Q: What does r2SCAN meta-GGA give for a pair made of boron at the silicon position and an interstitial hydrogen atom (B_Si–Hᵢ) in 4H-silicon carbide (4H polytype, charge 0, C3v symmetry, local vibrational mode: the 3rd highest of 3, a bend or wag of H across its bond to C, 2-fold degenerate, in a phonon gap)?
A: The modal KE fraction (nearby Si, 3rd highest value of 3) is 0.04.

Q: What does r2SCAN meta-GGA give for a pair made of lithium at the gallium position and silicon at the gallium position (LiGa–SiGa) in wurtzite gallium nitride (P6₃mc, No. 186) (charge -1, Cs symmetry, local vibrational mode: the 3rd highest of 5 found about its light atoms) (remark: further local modes may be missing; may lie within the host's longitudinal optical band)?
A: The squared amplitude of the normalized mass-weighted eigenvector on a nearby N atom (smaller value of 2 such atoms) is 0.03.

Q: What does r2SCAN meta-GGA give for a pair made of boron at the silicon position and boron at the silicon position (BSi–BSi) in quartz (silica) (P3₂21, No. 154) (charge -1, C1 symmetry, local vibrational mode: the highest of 3, in a phonon gap)?
A: The fractional contribution to the mode's kinetic energy from the defect boron atom whose nearest oxygen neighbour is closer is 0.33, the mode kinetic energy fraction on the defect B with the longer nearest-neighbor B–O distance is 0.16, the mode kinetic energy fraction on the larger contributor of 2 nearby Si atoms is 0.14, the mode kinetic energy fraction on O at 1.43 Å from the defect's B is 0.05, the mode kinetic energy fraction on O at 1.44 Å from the defect's B is 0.03 and the squared amplitude of the normalized mass-weighted eigenvector on a nearby Si atom (smaller value of 2 such atoms) is 0.02.

Task: estimate the r2SCAN meta-GGA result for a pair made of fluorine at the oxygen position and an interstitial hydrogen atom (F_O–Hᵢ) in monoclinic hafnia (charge -2, at a 4-fold site of O, C1 symmetry, local vibrational mode: the highest of 3).
Answer: mode kinetic energy fraction on the defect H 0.99